{"compound": "bare GaAs(110)", "system": "surface Ga atom (bonded to 3 As, and to O of the adsorbate; 0.4 Å below the adsorbate-free surface's top heavy atom) beside intact adsorbed RuO4, coverage 0.74 per nm²", "method": "r2SCAN+rVV10", "remark": "partly dissociated, with a bond stretched by over 18%; a bond of the surface opens", "shortest Ga–As bond [angstrom]": 2.43, "longest Ga-As bond distance [angstrom]": 2.45, "length of the Ga-O bond to the adsorbed species [angstrom]": 1.89}